{"compound": "HfSnS₂Se₂", "space_group": "Cm, no. 8", "system": "-1.5% uniaxial strain along [001]", "method": "rVV10", "cell volume per atom [Å³ per atom]": 25.1}
{"compound": "CdSnSSe", "space_group": "P6̄m2, no. 187", "method": "PET-MAD-S 1.6 (machine-learned potential)", "bulk modulus K [GPa]": 59}
{"compound": "anatase (titanium dioxide)", "method": "GGA-PBEsol", "VRH shear modulus G [GPa]": 57.98, "Young's modulus E in the Hill approximation [GPa]": 158.0, "elastic constant C11 [GPa]": 356.9, "elastic constant C12 [GPa]": 155.8, "elastic constant C13 [GPa]": 149.5, "elastic constant C33 [GPa]": 194.0, "lab value": "TiO2 (phase not stated): shear modulus 113 GPa (polycrystal, 298 K), Young's modulus 283 GPa (298 K, isotropic average from single-crystal elastic constants)"}
{"compound": "InAlPb₂", "space_group": "P4/mmm, no. 123", "method": "rev-vdW-DF2", "calculated energy band gap [eV]": 0.00}